crystal	case	theory	remark	O K-edge XAS cross section at the maximum of the sole peak [Mb]
amorphous InGaZnO4	O atom (of a hydroxyl; neighbours Zn at 2.00 Å (which has 4 O), Zn at 2.03 Å (4 O), Zn at 2.04 Å (4 O); H at 0.978 Å; 0.98 Å from the defect) at interstitial H (charge +1; as a hydroxyl; nearest metals Zn at 2.3 Å, Zn at 2.6 Å, Zn at 2.6 Å, Zn at 2.7 Å and Ga at 2.8 Å), 1 eV broadening, energy scale calibrated to ZnO's measured peak	LAK with a full core hole on r²SCAN geometries	not checked against measurements; a learned potential made the glass	1.50